Q: What does LDA on r2SCAN+rVV10 geometries give for an antipolar Pbca ZrO2 (001) slab in vacuum (6 cation layers) (indexed on a 10.1 × 5.3 × 5.1 Å cell, bare, doped with 1 Ge for Zr per 53 Å² cell, dopants in the second cation layer) (remark: the same calculation in r2SCAN+rVV10 missed its lab check)?
A: The segregation energy of Ge from the film's middle, negative if favorable is -0.446 eV per Ge.